Calculated properties

- tetragonal GaAuTe2 [I-42d]: DFT-HSE06 theoretical bandgap energy 0.22 eV